| Crystal | Case | Theory | Remark | Result |
|---|---|---|---|---|
| β-Si3N4(0001) with 6.0 F and 6.0 NH per nm² | etch step (*N)2SiF2 + HCl(g) → (*N)SiClF2 + *NH (HCl breaking the Si-N back bond; once the site has reacted with 1 HF; the site also has a dative bond to *NH2), 1.50 nm² cell | r2SCAN+rVV10 | charges from the smooth valence density | Bader effective charge of the reacting N atom at the reaction's saddle point -2.14 e; Bader effective charge of the reacting Si atom at the reaction's saddle point 3.16 e; Bader effective charge of the reacting Cl atom at the reaction's saddle point -0.50 e; Bader effective charge of the reacting H atom at the reaction's saddle point 0.39 e |
| GaN(000-1):H | reaction InCH3(g) + H* → InH(CH3)* (insertion in a surface bond) at a surface N atom, three-quarters of the surface atoms H-terminated, A = 1.05 nm² per cell | r2SCAN+rVV10 | - | Bader partial charge of the reacting nitrogen atom at the transition state -1.56 e; Bader partial charge of the reacting hydrogen atom at the transition state -0.09 e; Bader partial charge of the reacting indium atom at the transition state 0.98 e |